Formula & Space group & Method & Result \\
\hline
CaRhPd2In4 & R-3m & r²SCAN & electron occupation of the 5p subshell per indium atom 2.2; occupied In 5p band centre relative to E_F -3.01 eV \\
Ag3TlF7 & Cm & HSE & theoretical band gap E_g 0.5 eV \\